At the GFN1-xTB (tight binding) level, In3Al2P3As2 (Imm2) (+1% biaxial strain in the (001) plane) shows an energy relative to the unstrained cell of 0.947 meV/atom and a mean in-plane stress, positive in tension of 0.613 GPa.

According to PET-MAD-S 1.6 (machine-learned potential), Al4PAsSb2 (R3m, No. 160) (strained +2.4% in shear between [1-100] and [11-20]) has an energy relative to the unstrained cell of 1.434 meV/atom and a shear stress of 0.796 GPa.

According to MACE-MPA-0 (machine-learned potential), VMnIrNi (Pmmm) (-2% uniaxial strain along [100]) has an energy relative to the unstrained cell of 3.004 meV/atom and a uniaxial stress, positive in tension of -3.488 GPa.

At the r2SCAN level, delafossite LaCuO2 (R-3m, No. 166) (under uniaxial strain of +3% in the [11-20] direction) shows an energy relative to the unstrained cell of 5.838 meV/atom and a uniaxial stress, positive in tension of 3.433 GPa.

At the PBEsol level, t-ZrO2 (uniaxial [100] strain of +3%, laterally clamped) shows an energy relative to the unstrained cell of 10.40 meV/atom and a uniaxial stress, positive in tension of 10.19 GPa.

According to LDA, TiS3 (Cmcm) (+0.75% biaxial strain in the (010) plane) has an energy relative to the unstrained cell of 1.064 meV/atom and a mean in-plane stress, positive in tension of 1.291 GPa.

At the Stillinger-Weber (force field) level, Cd2Hg2ZnSe5 (R3m) (+2.4% biaxial strain in the (10-10) plane, other dimensions held) shows an energy relative to the unstrained cell of 11.82 meV/atom and a mean in-plane stress, positive in tension of 2.837 GPa.

At the PBEsol level, KCuCl2 (I-42d) (+1.5% biaxial strain in the (001) plane) shows an energy relative to the unstrained cell of 1.629 meV/atom and a mean in-plane stress, positive in tension of 0.742 GPa.